Q: What does GGA-PBEsol give for Cu diffusion along the Σ5 twist grain boundary on the (001) plane of fcc Ir (remark: the same calculation in r2SCAN missed its lab check)?
A: The energy difference between substitutional Cu and the most stable state of Cu there is 0.00 eV, the E(Cu_Ir + V_Ir pair) − E(most stable Cu state there) is 1.50 eV and the relative stability of the Cu interstitial/interstitialcy (energy above the lowest-energy Cu state there) is 1.83 eV.

Task: estimate the r²SCAN result for Cu diffusion along the coincidence interface of Rh(111) with N-terminated TiN(111) (matched at 16:13 surface cells, rotated by 13.9°, TiN strained by -0.4% and -0.4%) (remark: this method missed its lab check; an idealized interface).
Answer: energy difference between substitutional Cu and the most stable state of Cu there 0.00 eV and E(Cu_Rh + V_Rh pair) − E(most stable Cu state there) 0.45 eV